Calculated properties

When a neutral H vacancy (site 3 of 3) in RbKCaH4 (I4mm) (35-atom cell) is calculated with AM05 (remark: doubtful: a missing or small moment may come from starting with too little spin, or none), the net spin moment of the cell is 0.000 μB and the largest spin moment on one atom is 0.000 μB.
We ran BEEF-vdW on a neutral I vacancy in RbGeBr2I (P21/m) (30-atom cell) and found that its net spin moment of the cell is 1 μB and its largest spin moment on one atom is 0.330 μB.
When a neutral Cl vacancy (site 2 of 3) in monoclinic SnCl2 (C2/m) (27-atom supercell) is calculated with optB86b-vdW, the net spin moment of the cell is 0.999 μB and the largest spin moment on one atom is 0.378 μB.
We ran HLE16 on a neutral Al-on-Ti antisite in TiAl2Cl8 (C2/c) (44-atom cell) and found that its net spin moment of the cell is 7 μB and its largest spin moment on one atom is 1.839 μB.